crystal  space group  system  method  surface energy [J/m2]
orthorhombic NaGdTi2O6  No. 31  (010) surface plane  r2SCAN meta-GGA  1.1